Computed values

Formula; Case; Functional; Remark; Result
step H2O* → OH* + H* on hfac-precovered Ir(211) (1.6 hfac/nm²); 1.82 nm² cell, hfac: hexafluoroacetylacetonate; rev-vdW-DF2; not checked against measurements; ΔE_rxn (species adsorbed separately) -0.24 eV
Si0.5Ge0.5(100)-(2×1), with one F on each dimer atom; etch step (*Ge)(*Si)(*SiF)GeF + F(g) → (*Ge)(*Si)GeF2 + *SiF• (F• breaking the Ge-Si dimer bond, from the Ge side), at a site where one Ge atom starts bonded to F at 1.74, Si at 2.40, Si at 2.47, Ge at 2.44 Å, 1.22 nm² cell; r2SCAN+rVV10; "not checked against measurements; one random arrangement of the alloy"; ΔE from the separated reactants to the product -3.28 eV
the reaction Me-amd* → CH3NC(CH3)NCH2* + H* on Ru(10-15) precovered with 3.0 O per nm²; 1.35 nm² cell, Me-amd: N,N'-dimethylacetamidinate; optB88-vdW//rev-vdW-DF2; not checked against measurements; ΔE_rxn (species adsorbed separately) 0.08 eV
reaction RuF* → Ru* + F* on Ru/Si-terminated CsCl-type RuSi(110) precovered with 14.4 Ru per nm²; slab area 0.97 × 10⁻¹⁴ cm² per cell; rev-vdW-DF2; "this method puts whole depositions too far uphill; the surface itself rearranges; the program warned about an electronic state"; ΔE_rxn (species adsorbed separately) -0.13 eV